Computed values

w-AlN, complex of zinc replacing aluminum and titanium replacing aluminum, charge +1, spin 1/2, about Cs symmetry, nucleus: Ti with 4 N at 1.89 to 1.93 Å, part of the defect, 4.95 Å from the atom with the most spin
functional: HSE06
net spin within the atom's Voronoi cell: 0.002 electrons
s-orbital spin population in the atom's PAW sphere: 0.001 electrons
integrated p spin density inside the atomic PAW sphere: 0.001 electrons
d-orbital spin population in the atom's PAW sphere: 0.001 electrons

Zn4/Ir(111), lowest-energy flat-lying configuration
functional: r2SCAN+rVV10
minimum Zn–Zn distance within the cluster: 2.61 Å
nearest-neighbour distance to surface Ir: 2.50 Å
cluster net charge from Bader analysis: 1.33 e
sum of the Hirshfeld spin moments of the cluster atoms: 0.0 Bohr magnetons
binding energy of the cluster to the surface, relative to the free cluster in the same frozen geometry (positive if bound): 8.11 eV